DFT results

Q: What does r2SCAN+D3(BJ) give for stannite-type Cu<sub>2</sub>HgGeTe<sub>4</sub> (remark: doubtful: it includes the strain energy of another functional's geometry)?
A: The E<sub>form</sub> is -0.12 eV/atom.

Q: What does MACE-MPA-0+D3(BJ) (machine-learned potential) give for Ca<sub>4</sub>ZnO<sub>5</sub> (I4, tetragonal) (strained +3.6% in shear between [001] and [110])?
A: The lowest ω<sub>opt</sub>(Γ) (< 0 if imaginary) is 115.0 cm⁻¹.

Q: What does DFT (LDA) give for In<sub>3</sub>Si<sub>2</sub>Bi<sub>2</sub> (C2/m, monoclinic)?
A: The V/N is 25.7 A^3/atom.

Q: What does LAK give for Sc<sub>2</sub>IrNi<sub>3</sub> (R-3m, rhombohedral)?
A: The near-Fermi-level density of states (DOS, window half-width ≈ 0.2 eV) is 0.900 states/eV per atom.